First-principles data

Formula	Symmetry	Theory	Energy of formation [eV per atom]
AcCoSn₂	Cmcm	r²SCAN	-0.49
C₁₇H₁₈O₃S	P1̄	r2SCAN+rVV10	-0.13
RaSrMgSb₂	Cmc2₁	r2SCAN+rVV10	-1.12
AcSeI	P4/nmm	r2SCAN+rVV10	-2.09
KFe₂PdI₈	P1̄	r2SCAN+U+rVV10	-0.48
C₁₃H₉N₃O₂	P2₁	r2SCAN+rVV10	0.02
ScRu₂Ga	Fm3̄m	r²SCAN	-0.46
CaLa₃Sb₄	Pm3̄m	r2SCAN+rVV10	-1.34
TaV₂B	Cmcm	r²SCAN	-0.48
Ir₃Te₂Se₄	C2/m	r²SCAN	-0.37
Sr₂MnRh₃As₄	P4̄m2	r²SCAN	-0.82
ScZr₂Ni	P4mm	r²SCAN	-0.17
Sr₂IrP	Amm2	r2SCAN+rVV10	-0.80
TiV2O4	Fd-3m	r2SCAN+U	-2.69
GdAsO₃	P2₁/c	r²SCAN	-2.55
C₄H₈Cl₃NO	Cc	r2SCAN+rVV10	-0.33